First-principles data

At the DFT (r2SCAN) level, Br$_2$ClSc (P1, #1) (remark: doubtful: it includes the strain energy of another functional's geometry) shows an excess enthalpy over a mechanical mixture of R-3 ScBr$_3$ and R-3 ScCl$_3$ of 2.396 meV per atom.